DFT results

the gas-phase ion-pair formation e⁻ + InFI → InI⁺ + F⁻ + e⁻ by r²SCAN-D4//ωB97X-D3(BJ) (remark: not checked against measurements) => thermochemical threshold energy at 0 K 8.50 eV
Si(111), with one H on each top Si atom, etch step (*Si)3SiF + HF(g) + HF(g) → (*Si)2SiF2 + *SiH + HF(g) (HF breaking the Si-Si back bond, with a second HF as the proton's relay), 1.15 nm² cell by transition-state theory on ωB97M-V//r²SCAN+rVV10 (remark: r2SCAN+rVV10 missed its lab check on barriers) => log10 of the rate constant of crossing the barrier in s⁻¹ (from the adsorbed state, 25 °C) -21.1, log10 of the rate constant of crossing the barrier in s⁻¹ (from the adsorbed state, 250 °C) -6.7, log10 of the rate constant of crossing the barrier in s⁻¹ (from the adsorbed state, 600 °C) 1.0
reaction SiH4* → SiH3* + H* on Si-terminated CoSi2(111) precovered with 3.6 CO per nm², cell cross-section 1.12 nm^2 by harmonic transition-state theory on rev-vdW-DF2 (remark: this method missed its lab check on clean surfaces' barriers) => log10 of the forward rate constant in s⁻¹ (200 °C) 5.1, log10 of the forward rate constant in s⁻¹ (300 °C) 6.3, log10 of the forward rate constant in s⁻¹ (400 °C) 7.1, log10 of the backward rate constant in s⁻¹ (300 °C, per site at unit coverages) 3.9, log10 of the reaction probability per collision from the gas (300 °C, if the layer doesn't block it) -5.5
the third transition state in the aqueous cleavage of the Si-Si bond of Si(SiH3)F2-SiH3 (a cluster model of silicon) by F⁻, 3 further explicit waters, etchant at 1 mol/L, associative path; at this point: Si-O forms and H transfer by ωB97M-V/SMD//B3LYP-D4 => intrinsic atomic orbital charge on the central Si 1.64 e, intrinsic atomic orbital charge on the leaving Si -0.26 e, Si-O Wiberg bond order (forming bond) 0.23
amorphous indium-gallium oxide (3:1 In:Ga), O atom (neighbours Ga at 1.90 Å (which has 5 O), In at 2.10 Å (5 O), In at 2.20 Å (6 O), In at 2.32 Å (6 O)), melt-quench model no. 3, without defects by DFT-r2SCAN (remark: not checked against measurements; a learned potential made the glass) => initial-state O 1s binding-energy shift (relative to its element's mean in the defect-free film) 0.22 eV
wet-etch reaction in which aqueous OH⁻ breaks the Ge-Ge bond of germanium modeled as a GeH2(OH)-GeH3 cluster, 3 extra explicit H2O, [etchant] = 1 M, associative pathway by ωB97M-V/C-PCM//B3LYP-D4 (remark: this method missed its lab check; the change with temperature is unreliable; ωB97M-V's barriers for Ge and SiGe are far above those from measured etch rates) => log10 of the Eyring rate per bond in s⁻¹ (80 °C, 1 mol/L of etchant) 2.1
He–Si pair (neutral atoms, isolated), lowest electronic state found, classical scattering, repulsive part of the potential, vs. center-of-mass energy by scalar-relativistic MP2 (remark: not checked against measurements) => momentum-transfer cross section (at 100 eV) 1.11 Å², momentum-transfer cross section (at 300 eV) 0.485 Å², momentum-transfer cross section (at 1000 eV) 0.144 Å², momentum-transfer cross section (at 3000 eV) 0.0414 Å²
one Cs atom on suspended single-layer 1H-MoS2 with a vacancy cluster of one Mo plus its six nearest-neighbour S atoms by rev-vdW-DF2 on r²SCAN+rVV10 geometries (remark: the same calculation in r2SCAN+rVV10 missed its lab check; the empty opening is metastable) => binding energy (at its deepest site, against the free atom, positive if bound) 3.51 eV, energy relative to the free atom (at the transition state for passing through) -2.10 eV, energy relative to an adatom on the pristine sheet (at its deepest site) -1.67 eV, energy relative to an adatom on the pristine sheet (at the transition state for passing through) -0.25 eV
La7Pd3 (P63mc, no. 186), relaxed using the r2SCAN functional by r²SCAN with spin–orbit coupling + Boltzmann transport with a constant mean free path (remark: not checked against measurements) => transverse orbital magnetoresistance Δρ/ρ (averaged over three axes, with field times mean free path at 100 T nm) 4.9 %, transverse orbital magnetoresistance Δρ/ρ (averaged over three axes, with field times mean free path at 1000 T nm) 130 %, longitudinal orbital magnetoresistance Δρ/ρ (averaged over three axes, with field times mean free path at 100 T nm) 2.2 %, longitudinal orbital magnetoresistance Δρ/ρ (averaged over three axes, with field times mean free path at 1000 T nm) 37 %
gas-phase dissociative ionization e⁻ + TiEtCl3 → TiEtCl2⁺ + Cl + 2 e⁻ by B2GP-PLYP-D3(BJ)//ωB97X-D3(BJ) (remark: not checked against measurements) => thermochemical threshold energy at 0 K 11.83 eV
reaction 2 RuCp2(g) + 9 SiH2Cl2(g) → Ru2Si3(s) + 4 CpH(g) + 6 SiHCl3(g) + 4 H2(g) by optB88-vdW//rev-vdW-DF2 (remark: this method missed its lab check, putting depositions too far uphill) => electronic reaction energy -3.34 eV, reaction free energy with each gas at 1 bar (200 °C) -4.92 eV, reaction free energy with each gas at 1 bar (300 °C) -5.25 eV, reaction free energy with each gas at 1 bar (400 °C) -5.58 eV
amorphous In-Ga-Zn oxide (In:Ga:Zn = 2:3:1), In atom (neighbours O at 2.04, 2.12, 2.16 and 2.49 Å; nearest metal Ga at 3.09 Å; 1.72 Å from the defect) with the most spin in its sphere at an O vacancy (charge +1; the missing O was bonded to 2 In and 1 Ga; nearest metals In at 1.7 Å, Ga at 1.8 Å, In at 2.5 Å, Ga at 2.9 Å and Zn at 3.0 Å) by DFT-r2SCAN (remark: a learned potential made the glass; this form is never the stable one in HSE06) => net s spin on the atom (in its PAW sphere) 0.071 electrons, net p spin on the atom (in its PAW sphere) 0.056 electrons, net d spin on the atom (in its PAW sphere) 0.007 electrons
monoclinic hafnia, H-vacancy pair (H_i–V_Hf), charge -3, atom: Hf with 7 O at 1.94 to 2.38 Å, 2.9 Å from the defect by PBEsol ΔSCF on r²SCAN geometries (remark: such values missed their lab check, which had only other elements; the frozen core may make Hf's shifts 10 to 20% too large) => core-level Hf 4f binding-energy shift (relative to the perfect crystal) -0.93 eV
amorphous indium gallium zinc oxide with an atomic ratio of In:Ga:Zn = 3:1:2, O atom (bonded to 3 In and 1 Zn; 3.23 Å from the defect) at interstitial H (charge -1; as a hydroxyl; nearest metals In at 2.6 Å, In at 2.7 Å, In at 3.0 Å, In at 3.0 Å and In at 3.1 Å) by DFT-r2SCAN (remark: not checked against measurements; a learned potential made the glass; the structure isn't a minimum in HSE06; it may ionize in a larger cell; metals trap two of the electrons, and in HSE06 such forms are almost never as stable as charge +1; includes a lasting rearrangement of the glass; without the cell's charged background, about 0.2 eV higher per unit of positive charge; with the core hole its sign may differ) => initial-state O 1s binding-energy shift (relative to its element's mean in the defect-free film) -0.05 eV, initial-state O 1s binding-energy shift (relative to the same atom without the defect) -0.29 eV
In2O3 (Ia-3) with Zr on 3.12% of the In sites (9.5×10²⁰ cm⁻³), periodic array of neutral dopants, site beside 6 O, at the undoped r2SCAN lattice, site symmetry 2, no spin-orbit coupling by TASK on r²SCAN geometries (remark: not checked against measurements; another form is close in energy, and other methods may prefer it) => mean energy of the Zr d level in the conduction band (above the valence band edge) 5.92 eV, bottom of the Zr d level in the conduction band (above the valence band edge) 5.31 eV, top of the Zr d level in the conduction band (above the valence band edge) 6.47 eV, filling of the Zr d level in the conduction band 0.0 %, share on Zr of the Zr d level in the conduction band 46 %
NH/Ni(111), cell cross-section 0.85 nm^2 by rev-vdW-DF2 (remark: not checked against measurements; the surface itself rearranges; lies above a mixture of thinner and denser layers in rev-vdW-DF2) => mean formation energy per adsorbate (10.6 per nm², against NH3(g) and H2(g)) 0.26 eV